Calculated properties

PSeCl in R3m, rhombohedral / MGGAC / mean electron mass: 0.31 m_e
Sc2S2BrI in Pmm2, orthorhombic / LDA (remark: doubtful) / mean electron mass: 1.58 m_e
Mg4Hg2TeS5 in P1, triclinic / r2SCAN / mean electron mass: 0.25 m_e
MgZrIrAl in F-43m, cubic / PBEsol / mean electron mass: 1.21 m_e
Sc3GaInN5 in Imm2, orthorhombic / r2SCAN / mean electron mass: 0.36 m_e
CaMgS2 in P4/mmm, tetragonal / LDA / mean electron mass: 0.33 m_e
BeHgZnSe3 in Imm2, orthorhombic / MS0 / mean electron mass: 0.11 m_e
SrCu2Te2 in I4/mmm, tetragonal / r2SCAN+D3(BJ) / mean electron mass: 0.24 m_e
CsLi2Sb in R-3m, rhombohedral / r2SCAN / mean electron mass: 0.27 m_e
Cs4KNaAt6 in C2/m, monoclinic / PBEsol / mean electron mass: 0.27 m_e
Ca6SiGeO2 in Imm2 / r2SCAN / mean electron mass: 0.08 m_e
BaAu2GeTe4 in I222 / HSE06 / mean electron mass: 0.33 m_e
CdBeSSe in P3m1, trigonal / r2SCAN / mean electron mass: 0.24 m_e
Zr2TiPt3GeSi2 in Imm2, orthorhombic / GLLB-SC (remark: doubtful) / mean electron mass: 1.08 m_e
Sc2InAl3N6 in P3m1, trigonal / PBEsol / mean electron mass: 0.51 m_e
MgBi2O6 in P-31m, trigonal / PBEsol / mean electron mass: 0.15 m_e
BaSrCa2Ge2 in Pmn21, orthorhombic / r2SCAN / mean electron mass: 0.28 m_e
ZnTlAlS3Te in P1, triclinic / r2SCAN+rVV10 / mean electron mass: 0.23 m_e
CsNa4CuO2Se in P4/mmm, tetragonal / PBEsol+U / mean electron mass: 0.53 m_e
CsLaO2 in R3m, rhombohedral / PBEsol / mean electron mass: 0.56 m_e
Ga5P4As in Imm2, orthorhombic / PBEsol (remark: doubtful) / mean electron mass: 0.34 m_e
Mg2CdC3N6 in C2/m / LDA / mean electron mass: 1.07 m_e
Ca3VO4 in Cmmm, orthorhombic / r2SCAN (remark: not the ground state; doubtful) / mean electron mass: 0.59 m_e
Ge7Si3 in R3m, rhombohedral / HSE06 / mean electron mass: 0.23 m_e
MgIn2GeN4 in I-42m / r2SCAN / mean electron mass: 0.14 m_e
Na2YInO4 in P2/m, monoclinic / PBEsol / mean electron mass: 0.32 m_e
KRb2Cu3AsP in R3m, rhombohedral / N12 / mean electron mass: 0.47 m_e
CsLiI2 in P4/nmm, tetragonal / MS0 / mean electron mass: 0.78 m_e
Ni2TaPO7 in Cm, monoclinic / HISS (remark: not the ground state; doubtful) / mean electron mass: 2.36 m_e
NaAg3ZrSe4 in P-43m, cubic / AK13 / mean electron mass: 2.42 m_e
Mg3BeSTe3 in R3m, rhombohedral / TM / mean electron mass: 0.29 m_e
AgCd2InSe4 in I-42m, tetragonal / r2SCAN / mean electron mass: 0.08 m_e